According to DFT-PBEsol, EuAu (Cmcm) has an enthalpy of formation of -0.81 eV per atom.

At the B1WC level, AsSbSeTe₂ (R3m) (remark: doubtful) shows a calculated E_g of 0.44 eV.

According to PBEsol+DMFT, CrPt₅ (P4/mmm) (-1% biaxial strain parallel to (001)) has a highest long-lived on-site d-electron moment in the paramagnetic (PM) phase of 0.973 μ_B, a largest instantaneous d-electron local moment of 2.303 μ_B and a mass enhancement m*/m of 1.323.

According to MACE-MPA-0 (machine-learned potential), Pd2Pt2Al (I4/mmm) (+2% uniaxial strain along [100]) has a cell volume per atom of 15.0 Å3/atom.

According to DFT-PBEsol, Co4Ga3Ge (P4/mmm) (at 10 GPa) has a calculated E_g of 0.00 eV.

At the BEEF-vdW level, Rb2NaMnH6 (P-3m1) shows a magnetization M of 0.20 μ_B/atom.

At the DFT-r2SCAN level, Nb4Mo3Co2 (P-3m1) shows a calculated density of 9.083 g/cm3, an average nearest-neighbor distance of 2.689 Å, a cell length a of 4.455 Å, a cell parameter along the c axis of 8.268 Å and a mean bond length between the Co site and its 8 nearest neighbours of 2.723 Å.

According to DFT-PBEsol, Ga₃Al₃N₅P (Pmm2) (uniaxial ε_[010] = -1.5%, ε_⊥ = 0) has a reflectivity at 589 nm of 18.49 %, a refractive index n (λ = 589 nm) of 2.504, an imaginary part of the refractive index at 589 nm of 0.102, a refractive index n (λ = 193 nm) of 2.491 and an imaginary part of the refractive index at 193 nm of 1.904.

According to DFT-PBEsol, Ag₂Al₃ (P3̄m1) has a cell volume per atom of 17.5 Å3/atom.

According to DFT-PBEsol, SrCuPb (P6₃/mmc) has an enthalpy of formation of -0.25 eV per atom.

According to DFT-HSE06, In₂B₂PAs₃ (Cm) has a calculated min. direct gap of 0.419 eV.

At the PET-MAD-S 1.6 (machine-learned potential) level, Zr₆GeSb₂ (P6̄2c) shows a cell volume per atom of 22.1 Å3/atom.

At the PET-OMat-S (machine-learned potential) level, Hf₂PdNiSi₄ (Pm) (remark: without LO-TO splitting) shows a highest phonon wavenumber at q = 0 (without LO–TO splitting) of 361 1/cm.

According to DFT-PBEsol, YPd2Al3 (P6/mmm) has an enthalpy of formation of -0.87 eV per atom.

At the DFT-HSE06 level, Au3Cu (Pm-3m) shows a compression modulus of 142 GPa.

At the SG4 level, HfZr₂Se₆ (P3̄1c) (remark: doubtful) shows an average high-frequency dielectric constant of 12.60 and a n_∞ (orientational average) of 3.550.

At the DFT-r2SCAN level, ordered GeTe₀.₅S₁.₅ (C2) (-0.5% [010] uniaxial strain) shows a cell volume per atom of 27.4 Å3/atom.

At the HSE06+D3 level, CHP₅O₃ (Cc) shows a calculated min. direct gap of 1.786 eV and a hole effective mass (harmonic mean over directions) of 1.261 m_0.

According to vdW-DF-cx, stannite-type Cu₂CdSnTe₄ (+1.5% [100] uniaxial strain) has a calculated E_g of 0.00 eV.

At the DFT-HSE06 level, VRuPd₂ (P4/mmm) shows an electronic density of states near the Fermi level (within about 0.2 eV) of 0.554 states/eV per atom and an average v_F of 4.863 10⁵ m/s.

At the DFT-PBEsol level, La₅Bi₃ (P6₃/mcm) shows a calculated density of 8.312 g/cm3, an average nearest-neighbor distance of 3.267 Å, a cell length a of 9.602 Å, a cell parameter along the c axis of 6.613 Å and a mean bond length between the Bi site and its 9 nearest neighbours of 3.411 Å.

At the SOGGA11 level, Hg₃BeS₄ (Amm2) (remark: without LO-TO splitting) shows a highest phonon wavenumber at q = 0 (without LO–TO splitting) of 472 1/cm.

According to rev-vdW-DF2, W2N3Cl3 (Pm) has a calculated E_g of 0.58 eV.

According to DFT (LDA), FeIr₃ (Pm3̄m) (+1.6% [001] uniaxial strain) has an electronic density of states near the Fermi level (within about 0.4 eV) of 1.113 states/eV per atom and a maximum atom-resolved spin moment of 2.170 μ_B.